Calculated properties

r²SCAN + spin-orbit coupling run on Co6LiGe6 [P6/mmm], r2SCAN structure finished: (ρ₀λ)_a, constant mean free path = 41.7 ×10⁻¹⁶ Ω m², resistivity–mean free path product for transport along c, constant-λ approximation = 6.79 ×10⁻¹⁶ Ω m², resistivity-mean free path product ρλ in the constant-λ approximation (from the orientationally averaged conductivity) = 15.4 ×10⁻¹⁶ Ω m²
HSE06 hybrid DFT run on Cu4Zr3Ge2 [P-62m], r2SCAN structure finished: (ρ₀λ)_a, constant mean free path = 33.7 ×10⁻¹⁶ Ω m², resistivity–mean free path product for transport along c, constant-λ approximation = 33.4 ×10⁻¹⁶ Ω m², resistivity-mean free path product ρλ in the constant-λ approximation (from the orientationally averaged conductivity) = 33.6 ×10⁻¹⁶ Ω m²
LAK run on Tl-1212 Cu2CaSr2TlO7, r2SCAN structure finished: (ρ₀λ)_a, constant mean free path = 25.8 ×10⁻¹⁶ Ω m², resistivity–mean free path product for transport along c, constant-λ approximation = 725 ×10⁻¹⁶ Ω m², resistivity-mean free path product ρλ in the constant-λ approximation (from the orientationally averaged conductivity) = 38.1 ×10⁻¹⁶ Ω m²
r²SCAN + spin-orbit coupling run on MAX-phase niobium gallium carbide, r2SCAN structure finished: (ρ₀λ)_a, constant mean free path = 10.8 ×10⁻¹⁶ Ω m², resistivity–mean free path product for transport along c, constant-λ approximation = 25.6 ×10⁻¹⁶ Ω m², resistivity-mean free path product ρλ in the constant-λ approximation (from the orientationally averaged conductivity) = 13.4 ×10⁻¹⁶ Ω m²
LAK run on B2 AlSc (remark: not checked against measurements) finished: resistivity–mean free path product, constant-λ approximation = 20.1 ×10⁻¹⁶ Ω m²
LAK run on Ga4La3Cl [I4/mcm], r2SCAN structure finished: (ρ₀λ)_a, constant mean free path = 41.1 ×10⁻¹⁶ Ω m², resistivity–mean free path product for transport along c, constant-λ approximation = 29.1 ×10⁻¹⁶ Ω m², resistivity-mean free path product ρλ in the constant-λ approximation (from the orientationally averaged conductivity) = 36.2 ×10⁻¹⁶ Ω m²
HSE06 hybrid DFT run on NiNbAs [Pnma], r2SCAN structure, axes b < a < c finished: (ρ₀λ)_a, constant mean free path = 52.8 ×10⁻¹⁶ Ω m², b-axis ρ₀λ figure of merit in the constant-mean-free-path approximation = 55.5 ×10⁻¹⁶ Ω m², resistivity–mean free path product for transport along c, constant-λ approximation = 51.7 ×10⁻¹⁶ Ω m², resistivity-mean free path product ρλ in the constant-λ approximation (from the orientationally averaged conductivity) = 53.3 ×10⁻¹⁶ Ω m²
r²SCAN + spin-orbit coupling run on Sn4As3 [R-3m], r2SCAN structure (remark: without dispersion, so weakly bound layers or chains may lie too far apart) finished: (ρ₀λ)_a, constant mean free path = 16.3 ×10⁻¹⁶ Ω m², resistivity–mean free path product for transport along c, constant-λ approximation = 30.0 ×10⁻¹⁶ Ω m², resistivity-mean free path product ρλ in the constant-λ approximation (from the orientationally averaged conductivity) = 19.2 ×10⁻¹⁶ Ω m²
LAK run on Hg2Rb [Imma], r2SCAN structure, axes a < b < c finished: (ρ₀λ)_a, constant mean free path = 20.2 ×10⁻¹⁶ Ω m², b-axis ρ₀λ figure of merit in the constant-mean-free-path approximation = 19.7 ×10⁻¹⁶ Ω m², resistivity–mean free path product for transport along c, constant-λ approximation = 27.2 ×10⁻¹⁶ Ω m², resistivity-mean free path product ρλ in the constant-λ approximation (from the orientationally averaged conductivity) = 21.9 ×10⁻¹⁶ Ω m²
LAK run on NiCo2S4 [Fd-3m], r2SCAN structure finished: resistivity–mean free path product, constant-λ approximation = 20.3 ×10⁻¹⁶ Ω m²
DFT (PBEsol) run on Sn3Zr5Se [P63/mcm], r2SCAN structure finished: (ρ₀λ)_a, constant mean free path = 45.6 ×10⁻¹⁶ Ω m², resistivity–mean free path product for transport along c, constant-λ approximation = 21.4 ×10⁻¹⁶ Ω m², resistivity-mean free path product ρλ in the constant-λ approximation (from the orientationally averaged conductivity) = 33.1 ×10⁻¹⁶ Ω m²
DFT (PBEsol) run on Ca5Au2 [C2/c], r2SCAN structure, axes b < c < a finished: resistivity-mean free path product ρλ in the constant-λ approximation (from the orientationally averaged conductivity) = 22.9 ×10⁻¹⁶ Ω m²
DFT (PBEsol) run on TlLi3 [Fm-3m], r2SCAN structure finished: resistivity–mean free path product, constant-λ approximation = 10.3 ×10⁻¹⁶ Ω m²
HSE06 hybrid DFT run on NiZr5Sb3 [P63/mcm], r2SCAN structure finished: (ρ₀λ)_a, constant mean free path = 33.7 ×10⁻¹⁶ Ω m², resistivity–mean free path product for transport along c, constant-λ approximation = 10.1 ×10⁻¹⁶ Ω m², resistivity-mean free path product ρλ in the constant-λ approximation (from the orientationally averaged conductivity) = 18.9 ×10⁻¹⁶ Ω m²
LAK run on MgCuSn [F-43m] (remark: not checked against measurements) finished: resistivity–mean free path product, constant-λ approximation = 10.7 ×10⁻¹⁶ Ω m²
DFT (PBEsol) run on magnesium metal [I4/mmm] (remark: not checked against measurements; the lattice has imaginary phonons at 295 K in one or more functionals) finished: (ρ₀λ)_a, constant mean free path = 8.23 ×10⁻¹⁶ Ω m², resistivity–mean free path product for transport along c, constant-λ approximation = 8.70 ×10⁻¹⁶ Ω m², orientation-averaged ρ₀λ figure of merit in the constant-mean-free-path approximation = 8.38 ×10⁻¹⁶ Ω m²
r2SCAN meta-GGA run on fcc copper (remark: not checked against measurements) finished: resistivity–mean free path product, constant-λ approximation = 6.57 ×10⁻¹⁶ Ω m²
r²SCAN + spin-orbit coupling run on KAu4In6 [P-6m2], r2SCAN structure finished: (ρ₀λ)_a, constant mean free path = 23.3 ×10⁻¹⁶ Ω m², resistivity–mean free path product for transport along c, constant-λ approximation = 13.9 ×10⁻¹⁶ Ω m², resistivity-mean free path product ρλ in the constant-λ approximation (from the orientationally averaged conductivity) = 19.0 ×10⁻¹⁶ Ω m²
r²SCAN + spin-orbit coupling run on Ba2Nb5O9 [P4/mmm], r2SCAN structure finished: (ρ₀λ)_a, constant mean free path = 21.5 ×10⁻¹⁶ Ω m², resistivity–mean free path product for transport along c, constant-λ approximation = 165 ×10⁻¹⁶ Ω m², resistivity-mean free path product ρλ in the constant-λ approximation (from the orientationally averaged conductivity) = 30.3 ×10⁻¹⁶ Ω m²
DFT (PBEsol) run on Hf4Al3 [P6/mmm], r2SCAN structure finished: (ρ₀λ)_a, constant mean free path = 29.0 ×10⁻¹⁶ Ω m², resistivity–mean free path product for transport along c, constant-λ approximation = 12.6 ×10⁻¹⁶ Ω m², resistivity-mean free path product ρλ in the constant-λ approximation (from the orientationally averaged conductivity) = 20.3 ×10⁻¹⁶ Ω m²
r²SCAN + spin-orbit coupling run on breithauptite (nickel antimonide), r2SCAN structure finished: (ρ₀λ)_a, constant mean free path = 10.0 ×10⁻¹⁶ Ω m², resistivity–mean free path product for transport along c, constant-λ approximation = 10.7 ×10⁻¹⁶ Ω m², resistivity-mean free path product ρλ in the constant-λ approximation (from the orientationally averaged conductivity) = 10.2 ×10⁻¹⁶ Ω m²
DFT (PBEsol) run on Rh6ScP4 [P-6], r2SCAN structure finished: (ρ₀λ)_a, constant mean free path = 60.7 ×10⁻¹⁶ Ω m², resistivity–mean free path product for transport along c, constant-λ approximation = 16.6 ×10⁻¹⁶ Ω m², resistivity-mean free path product ρλ in the constant-λ approximation (from the orientationally averaged conductivity) = 32.2 ×10⁻¹⁶ Ω m²
r²SCAN (VASP) run on alpha-MoSi2 [I4/mmm] (remark: not checked against measurements) finished: (ρ₀λ)_a, constant mean free path = 64.9 ×10⁻¹⁶ Ω m², resistivity–mean free path product for transport along c, constant-λ approximation = 50.5 ×10⁻¹⁶ Ω m², orientation-averaged ρ₀λ figure of merit in the constant-mean-free-path approximation = 59.3 ×10⁻¹⁶ Ω m²
DFT (PBEsol) run on Ni3MgB2 [P6422], r2SCAN structure finished: (ρ₀λ)_a, constant mean free path = 51.3 ×10⁻¹⁶ Ω m², resistivity–mean free path product for transport along c, constant-λ approximation = 26.8 ×10⁻¹⁶ Ω m², resistivity-mean free path product ρλ in the constant-λ approximation (from the orientationally averaged conductivity) = 39.4 ×10⁻¹⁶ Ω m²
r2SCAN meta-GGA run on In3Cs2 [I4/mmm], r2SCAN structure (remark: its Fermi surface is small, so slight doping could change this greatly; it has a gap, or nearly one, in some functional, so may be no metal) finished: (ρ₀λ)_a, constant mean free path = 593 ×10⁻¹⁶ Ω m², resistivity–mean free path product for transport along c, constant-λ approximation = 4290 ×10⁻¹⁶ Ω m², resistivity-mean free path product ρλ in the constant-λ approximation (from the orientationally averaged conductivity) = 832 ×10⁻¹⁶ Ω m²